Calculated properties

At the LDA level, a CuPt4(110) slab (I4/m) (8.6-Å-thick slab) shows a mean density of states in a window of roughly ±0.2 eV centred on E_F of 1.538 states/eV per atom.

At the r2SCAN level, Sn4Pt3 (C2/m) shows a mean density of states in a window of roughly ±0.2 eV centred on E_F of 0.296 states/eV per atom.

At the PBEsol level, an Ir3Hf2Mg(101) slab (P4/mmm) (15.0-Å-thick slab) shows a mean density of states in a window of roughly ±0.2 eV centred on E_F of 0.483 states/eV per atom.

According to r2SCAN, the (110) surface of BaSr3Zn2 (C2/m) (12.8 Å film) has a mean density of states in a window of roughly ±0.2 eV centred on E_F of 1.168 states/eV per atom.

According to r2SCAN+D3(BJ)-ATM, Ag5Al2 (I4/mmm) has a mean density of states in a window of roughly ±0.2 eV centred on E_F of 0.242 states/eV per atom.

At the HSEsol level, a Cu4AuY5(101) slab (P4/mmm) (10.2-Å-thick slab) shows a mean density of states in a window of roughly ±0.2 eV centred on E_F of 0.467 states/eV per atom.

At the WC level, PoSe3 (Im-3m) shows a mean density of states in a window of roughly ±0.2 eV centred on E_F of 0.569 states/eV per atom and a ⟨v_F⟩ of 12.85 10⁵ m/s.

At the PBEsol level, an InFeZr2(110) slab (P4/mmm) (6.7-Å-thick slab) shows a mean density of states in a window of roughly ±0.2 eV centred on E_F of 1.001 states/eV per atom and a spin polarization near the Fermi level of -3.84 %.